DFT results

The (013) surface of Bi$_2$NiPdSr [P2$_1$/m, monoclinic] (no spin) was studied in DFT-r2SCAN, where its surface energy equals 0.70 J/m2.
H$_2$S$_3$Si$_2$ [P$\bar{4}$2$_1$c, tetragonal] was studied in r²SCAN+D4, where its calculated least direct gap equals 3.63 eV.
Within DFT-r2SCAN, Ga3Se [R-3m] is found to have a volume of 19.9 Å³/atom.
Within r²SCAN+rVV10, CdO$_6$PdSe [P$\bar{3}$1c, trigonal] is found to have an energy of formation of -0.84 eV/atom.